DFT results

At the r²SCAN level, Sr2Zn5Si3 (P4mm) shows an orbital-resolved DOS at E_F for Sr 4d (eV⁻¹ per Sr atom) of 0.32, an orbital-resolved DOS at E_F for Zn 3d (eV⁻¹ per Zn atom) of 0.011 and an orbital-resolved DOS at E_F for Si 3p (eV⁻¹ per Si atom) of 0.34. According to r2SCAN+U, Sr3YCoO6 (R-3c) has an energy above the convex hull of 0.0 meV atom⁻¹ and a crystallographic density D_x of 5.58 g/cm³.